Calculated properties

Ir2MgRh (Imma, orthorhombic) by r²SCAN => interband ε2 (0.5 eV) 98, interband ε2 (0.75 eV) 86, interband ε2 (1 eV) 60, interband ε2 (1.25 eV) 46, interband ε2 (1.5 eV) 38, interband ε2 (2 eV) 24
BiCa2Pd5 (I4mm, tetragonal) by r²SCAN => interband ε2 (3 eV) 11, interband ε2 (5 eV) 6.0
BiIn2Zn (R3m, rhombohedral) by r2SCAN+rVV10 => interband ε2 (0.5 eV) 55, interband ε2 (0.75 eV) 95, interband ε2 (1 eV) 105, interband ε2 (1.25 eV) 49, interband ε2 (1.5 eV) 32, interband ε2 (2 eV) 22
BaIrTi (P4/nmm, tetragonal) by r²SCAN => interband ε2 (3 eV) 7.7, interband ε2 (5 eV) 7.8
Ba3Rh7Zn2 (R-3m, rhombohedral) by r²SCAN => interband ε2 (0.5 eV) 69, interband ε2 (0.75 eV) 55, interband ε2 (1 eV) 47, interband ε2 (1.25 eV) 35, interband ε2 (1.5 eV) 31, interband ε2 (2 eV) 22
CuGa4Rh (I41/amd, tetragonal) by r²SCAN => interband ε2 (0.5 eV) 81, interband ε2 (0.75 eV) 45, interband ε2 (1 eV) 39, interband ε2 (1.25 eV) 22, interband ε2 (1.5 eV) 13, interband ε2 (2 eV) 10
Bi2In5Te (Cm, monoclinic) by r2SCAN+rVV10 => interband ε2 (0.5 eV) 95, interband ε2 (0.75 eV) 55, interband ε2 (1 eV) 44, interband ε2 (1.25 eV) 43, interband ε2 (1.5 eV) 43, interband ε2 (2 eV) 31
TaRhPt2 (P4/mmm) by r²SCAN => interband ε2 (0.5 eV) 20, interband ε2 (0.75 eV) 29, interband ε2 (1 eV) 44, interband ε2 (1.25 eV) 34, interband ε2 (1.5 eV) 23, interband ε2 (2 eV) 35
InSn4Te5 (R-3m, rhombohedral) by r2SCAN+rVV10 => interband ε2 (0.5 eV) 48, interband ε2 (0.75 eV) 23, interband ε2 (1 eV) 17, interband ε2 (1.25 eV) 29, interband ε2 (1.5 eV) 47, interband ε2 (2 eV) 49
IrPd3Pt4 (I4/mmm, tetragonal) by r²SCAN => interband ε2 (0.5 eV) 214, interband ε2 (0.75 eV) 111, interband ε2 (1 eV) 59, interband ε2 (1.25 eV) 40, interband ε2 (1.5 eV) 31, interband ε2 (2 eV) 22
Ga2Pd2Sc (Pmmn, orthorhombic) by r²SCAN => interband ε2 (3 eV) 11, interband ε2 (5 eV) 8.3
HfN3Sc2 (P-3m1, trigonal) by r²SCAN => interband ε2 (3 eV) 2.4, interband ε2 (5 eV) 5.8